[r2SCAN-D4//ωB97X-D3(BJ)] the gas-phase dissociative electron attachment e⁻ + OsI → Os⁻ + I (remark: not checked against measurements; an electronic state is unsure): thermochemical onset at 0 K = 1.62 eV
[r2SCAN] H interstitial in 4:1:1 (In:Ga:Zn) amorphous In-Ga-Zn oxide, S3 (174-atom structural model) (remark: a learned potential made the glass; not checked against measurements; the RPA puts such levels lower in energy): charge transition level ε(+1/-1) below the CBM using the lowest-energy site of each charge state (-1 state restricted to the hydride) = -1.08 eV, depth of the thermodynamic transition level ε(+1/-1) below the CBM, using the most stable site for each charge = -1.08 eV
[B3LYP-D4/C-PCM] the first transition state in the aqueous cleavage of the B-F bond of [B(OH)2F-F]⁻ by acid hydrolysis with H3O⁺, 3 further explicit waters, etchant at 1 mol/L, dissociative path; at this point: B-F breaks and H transfer: length of the B–F bond to the leaving group = 2.009 Å, imaginary frequency magnitude = 349 cm^-1
[rev-vdW-DF2] hydroxyl-terminated monoclinic HfO2(-111) with 2.3 terminal and 2.3 bridged OH per nm², band of the O-H stretch of hydrogen-bonded OH bonded to two Hf (3 modes per cell) at the reacting site before the step O-H* + HfI4 → O-HfI3* + HI, cell area 1.3 nm²: average length of the stretching bonds = 1.012 Å
[rev-vdW-DF2] a 3-atom Co cluster on monolayer MoSe2, lowest form found, unreacted with the surface (remark: the same calculation in r2SCAN+rVV10 missed its lab check; rests on an intact structure that is metastable against reacting with the surface): energy gain per atom on clustering of isolated adatoms (positive if clustering is favorable) = 0.45 eV, energy per atom relative to the bulk metal = 2.39 eV, average binding energy per atom of the supported cluster, free-atom reference (positive = bound) = 2.78 eV
[TASK on r2SCAN geometries] antimony-doped 3C-SiC (F-43m) with [Sb_Si] = 7.6×10²⁰ cm⁻³ (1.56% of that sublattice), without spin-orbit coupling, periodic arrangement of neutral dopant atoms, undoped bulk r2SCAN cell dimensions (remark: not checked against measurements): Fermi level relative to the conduction band minimum = 0.447 eV
[PBEsol] tetragonal (P42/nmc) HfO2 with Sn on 37.5% of the cation sites, stress-free, one quasi-random Hf20Sn12O64 cell (remark: not checked against measurements; the tetragonal cell is distorted, and is tetragonal only on average): average high-frequency dielectric constant ε_∞ = 5.08
[r2SCAN+rVV10] unsupported (101) nanosheet comprising 4 cationic layers of t-ZrO2 (P42/nmc), Miller indices referred to a 3.6 × 3.6 × 5.2 Å cell, clean surface (remark: not checked against measurements): average bond length of 3-fold coordinated surface O = 2.24 Å, average Bader charge of 3-fold coordinated surface O = -1.34 e, average bond length of 4-fold coordinated surface O = 2.21 Å, average Bader charge of 4-fold coordinated surface O = -1.34 e
[BEEF-vdW on rev-vdW-DF2 geometries] pristine (0001) face of the α polymorph of Al2O3, ordered monolayer of the thiol C11H24OS (R-SH → RS* + H*, R = 11-hydroxyundecyl, H* on a surface anion) (remark: this kind of calculation missed its lab check): grafting density giving the lowest per-molecule energy (of 2.56, 3.41 and 5.11) = 3.41 molecules/nm²
[ωB97M-V/C-PCM//B3LYP-D4] Si–N bond cleavage in the silicon oxynitride cluster model Si(OSiH3)3-NHSiH3 by F⁻ in aqueous solution, 3 additional explicit water molecules, 1 M etchant, associative mechanism (remark: this method missed its lab check; ωB97M-V's Si-N barriers are far below those from measured etch rates): Gibbs free energy barrier at 25 °C (largest rise from the reactants or any preceding minimum) = 82.6 kJ/mol, log10 of the reaction rate per bond in 1/s from the Eyring equation at 25 °C with 1 M etchant = -1.7
[HSE06 on r2SCAN+rVV10 geometries] SrZrO3 with the ilmenite structure, SG R-3, σ_ij = 0 (remark: not checked against measurements; the ilmenite-type cell's phonons weren't tested): calculated E_g = 6.40 eV
[HSE06 ΔSCF on r2SCAN geometries] a-InGaZnO4 (low density, 4.75 g/cc), Ga atom (neighbours O at 1.84, 1.86 and 1.88 Å; H at 1.58 Å; nearest metal Ga at 3.22 Å; 1.58 Å from the defect) at an O vacancy holding one H (charge -1; as H on metal; the missing O was bonded to 2 In and 1 Ga; nearest metals Ga at 1.6 Å, In at 2.3 Å, Ga at 3.3 Å, In at 3.6 Å and In at 3.7 Å) (remark: not checked against measurements; a learned potential made the glass; metals trap two of the electrons, and in HSE06 such forms are almost never as stable as charge +1; without the cell's charged background, about 0.2 eV higher per unit of positive charge): E_B(Ga 2p) − ⟨E_B(Ga 2p, defect-free film)⟩ = -0.12 eV
[transition-state theory with Eckart tunneling on r2SCAN-D4//ωB97X-D3(BJ)] metathesis reaction BCl3 + SiH(CH3)3 → BHCl2 + SiCl(CH3)3 in the gas phase (remark: not checked against measurements): log10 k at 100 °C (high-pressure limit, k in cm³ molecule⁻¹ s⁻¹) = -22.3, log10 k at 200 °C (high-pressure limit, k in cm³ molecule⁻¹ s⁻¹) = -20.6, log10 k at 300 °C (high-pressure limit, k in cm³ molecule⁻¹ s⁻¹) = -19.5, log10 k at 400 °C (high-pressure limit, k in cm³ molecule⁻¹ s⁻¹) = -18.6
[r2SCAN+rVV10] Hf0.5Zr0.5O2:Te (Pca2₁, Te on 6.25% of cation sites), mechanically free, single Hf15Zr15Te2O64 SQS, monodomain, long axis as 1, polarization as 3, sign of P taken from the fluorite reference (remark: not checked against measurements): elastic tensor component C11 = 373 GPa, elastic tensor component C22 = 378 GPa, elastic tensor component C33 = 370 GPa, elastic tensor component C23 = 126 GPa, elastic tensor component C13 = 115 GPa, elastic tensor component C12 = 150 GPa
[r2SCAN+rVV10] clean (0001) facet of Ru, reaction HfCl4 → HfCl3* + Cl* at a full inhibitor layer of hexanethiol (bound by HexSH → C6H13S* + ½ H2; 5.7 per nm²), less one molecule per cell,, 1.57 nm² supercell (remark: the inhibitors move aside, over an unknown barrier): transition-state Hf–Cl distance (reacting atoms) = 3.02 Å, transition-state Hf–Ru distance (reacting atoms) = 3.61 Å, transition-state Cl–Ru distance (reacting atoms) = 2.47 Å
[r2SCAN+rVV10] single Mn adatom on free-standing monolayer h-BN containing a B monovacancy with its 3 edge atoms substituted by O, at its final position after adsorption: atoms-in-molecules (AIM) charge on Mn = 0.12 e, Hirshfeld spin moment of Mn = 4.98 μ_B, net magnetic moment (spin) = 5 μ_B, nearest-neighbour Mn–O distance = 2.66 Å
[vdW-DF2] Zn(acac)2 on clean Cu(111), molecular adsorption, coverage 0.67 nm⁻² (remark: the same calculation in r2SCAN+rVV10 missed its lab check): adsorption energy, defined as E(adsorbate/surface) − E(surface) − E(free adsorbate) = -0.72 eV
[transition-state theory on r2SCAN+rVV10] non-crystalline SiO2 with 4.1 surface OH groups per square nanometer, bis(tert-butylimido)bis(dimethylamido)molybdenum adsorbed on a full inhibitor layer of butylphosphonic acid (bound by BuPO3H2 + OH* → PC4H10O3* + H2O; 3.4 per nm²), 1.45 nm² supercell (remark: not checked against measurements; one patch of a glass that a learned potential made; the slab has a lower form; with estimated vibrations): Arrhenius activation energy for molecular desorption (250 °C) = 0.83 eV, log10 of the pre-exponential for desorption of the adsorbed molecule without reaction, in s⁻¹, at 250 °C = 19.7, log10 of the molecular desorption rate constant in s⁻¹ at 150 °C = 9.8, log10 of the molecular desorption rate constant in s⁻¹ at 250 °C = 11.7, log10 of the molecular desorption rate constant in s⁻¹ at 350 °C = 13.0
[transition-state theory on optB88-vdW//r2SCAN+rVV10] clean (100)-oriented TiN surface, reaction RuO4 → RuO2* + O* + O* (in which further bonds part too), lateral cell area 1.16 nm², under 10 Pa of gas (remark: r2SCAN+rVV10 missed its lab check on sticking probabilities; a higher saddle may lie on the way; a structure isn't fully relaxed; other bonds change too; the adsorbed molecule has a nearly broken bond; the product can fall back, so it assumes a further step that takes 1 s): log10 of the net turnover frequency in s⁻¹ at 150 °C, neglecting competing reactions = -8.6, log10 of the net turnover frequency in s⁻¹ at 250 °C, neglecting competing reactions = -6.8, log10 of the net turnover frequency in s⁻¹ at 350 °C, neglecting competing reactions = -5.6, log10 of the net turnover frequency in s⁻¹ at 450 °C, neglecting competing reactions = -4.8
[binary-encounter-Bethe (BEB) theory on Hartree-Fock orbitals with an ωB97M-V threshold] gaseous POBr3, name: tribromooxophosphorus (remark: not checked against measurements): total EI cross section (100 eV) = 13.8 Å², total EI cross section (200 eV) = 10.7 Å², total EI cross section (500 eV) = 6.20 Å², total EI cross section (1000 eV) = 3.73 Å²
[RPBE//r2SCAN+rVV10] amorphous HfF4, reaction HfI* + F* + HI(g) → HfI2* + HF(g) at a top Hf atom (originally bonded to 6 F), 1.39 nm² surface cell (remark: not checked against measurements; one site of one small amorphous model): reaction energy for uptake of the ligand = 0.77 eV
[r2SCAN-D4/SMD//B3LYP-D4] aqueous reaction of [B(OH)F2-F]⁻ with H3O⁺ that splits the B-F bond by acid hydrolysis, 1 M etchant, +3 explicit H2O, dissociative route (remark: this method missed its lab check): free energy of the pre-reaction complex with respect to the isolated reactants at 25 °C = 4.2 kJ/mol, Gibbs energy of the first transition state relative to the separated reactants (B-F breaks and H transfer, 25 °C) = 62.9 kJ/mol, G_rel of the intermediate (bond cleaved without replacement, T = 25 °C, isolated reactants as zero) = 63.6 kJ/mol, ΔG of the product complex vs. separated reactants (25 °C) = 24.2 kJ/mol
[r2SCAN with spin–orbit coupling] Li2AgAl in F-43m (remark: not checked against measurements): combined area of the spin-up and spin-down Fermi surfaces = 34.3 Å⁻², mean Fermi velocity v_F = 11.0 ×10⁵ m/s, N(E_F) = 0.307 states/(eV atom)
[HSE06] a C dangling bond (backed by three Si, a C adatom over a second-layer C) near the interface of nitrided SiO2 on the polar faces of 4H-SiC, 0.4 Å into the amorphous SiO2 from interface 1, the Si face, (0001), of 4H-SiC against nitrided SiO2, Fermi level at the VBM of 4H-SiC, against H2 molecules (remark: one site in one model; not checked against measurements): formation energy of the defect in charge state +1 relative to the same site passivated by hydrogen = -0.17 eV, formation energy of the defect in charge state 0 relative to the same site passivated by hydrogen = 2.36 eV, formation energy of the defect in charge state -1 relative to the same site passivated by hydrogen = 5.56 eV